Simulation summary

[r2SCAN+rVV10 shifted to the HSE06 gap] CdIn₆Br₈ (R-3): refractive index at 589 nm (across c) = 2.50, refractive index at 589 nm (along c) = 2.58
[r2SCAN shifted to the HSE06 gap] Li₂(SH)(SeH) (Pm): refractive index at 589 nm (along b) = 1.81, refractive index at 589 nm (along c) = 1.83, refractive index at 589 nm (perpendicular to the bc plane) = 1.88
[r2SCAN+rVV10 shifted to the HSE06 gap] C₁₂H₁₂N₂O₂S₂ (P-1): refractive index at 589 nm (at 21° from b) = 1.59, refractive index at 589 nm (at 24° from a) = 1.93, refractive index at 589 nm (at 31° from c) = 2.15
[r2SCAN+rVV10 shifted to the HSE06 gap] Rb2CuHgCl6 (I4/mmm): refractive index at 589 nm (across c) = 2.45, refractive index at 589 nm (along c) = 2.17
[r2SCAN+rVV10 shifted to the HSE06 gap] Cu(BF₄)₂ (C2/m): refractive index at 589 nm (at 44° from c) = 1.35, refractive index at 589 nm (along b) = 1.36, refractive index at 589 nm (at 37° from a) = 1.43
[r2SCAN shifted to the HSE06 gap] NaAgF₆ (R-3): refractive index at 589 nm (across c) = 1.92, refractive index at 589 nm (along c) = 1.93
[r2SCAN+rVV10 shifted to the HSE06 gap] Tl₂CuSnS₄ (I-4): refractive index at 589 nm (across c) = 3.04, refractive index at 589 nm (along c) = 2.59
[r2SCAN+U shifted to the HSE06 gap] Fe₁₂O₁₃ (P1): refractive index at 589 nm (at 67° from a) = 2.35, refractive index at 589 nm (at 24° from a) = 2.59, refractive index at 589 nm (at 32° from c) = 2.65
[r2SCAN+rVV10 shifted to the HSE06 gap] K₂CeNpTe₄ (P2/m): refractive index at 589 nm (perpendicular to the ab plane) = 2.44, refractive index at 589 nm (along a) = 2.76, refractive index at 589 nm (along b) = 2.84
[r2SCAN+U shifted to the HSE06 gap] Rb₂ZnCo₃F₁₂ (P-1): refractive index at 589 nm (at 56° from b) = 1.50, refractive index at 589 nm (at 33° from a) = 1.59, refractive index at 589 nm (at 7° from c) = 1.72
[r2SCAN shifted to the HSE06 gap] RbAlW₂O₈ (P-3m1): refractive index at 589 nm (across c) = 1.77, refractive index at 589 nm (along c) = 1.82
[r2SCAN shifted to the HSE06 gap] LaGaPoO₆ (P-31c): refractive index at 589 nm (across c) = 2.09, refractive index at 589 nm (along c) = 2.02
[r2SCAN+rVV10 shifted to the HSE06 gap] TmSc₂In₃Se₆ (C2/m): refractive index at 589 nm (along a) = 3.60, refractive index at 589 nm (along b) = 3.61, refractive index at 589 nm (perpendicular to the ab plane) = 4.17
[r2SCAN+rVV10 shifted to the HSE06 gap] ZrTeS₄ (C2/m): refractive index at 589 nm (nearly perpendicular to the bc plane) = 3.29, refractive index at 589 nm (at 6° from c) = 5.21, refractive index at 589 nm (along b) = 5.21
[r2SCAN+rVV10 shifted to the HSE06 gap] Tl2PdBr2Cl2 (Cmmm): refractive index at 589 nm (along a) = 2.27, refractive index at 589 nm (along b) = 2.25, refractive index at 589 nm (along c) = 2.04
[r2SCAN+U shifted to the HSE06 gap] Li₂Mn₃AlO₈ (C2/m): refractive index at 589 nm (at 15° from a) = 2.16, refractive index at 589 nm (at 48° from c) = 2.26, refractive index at 589 nm (along b) = 2.33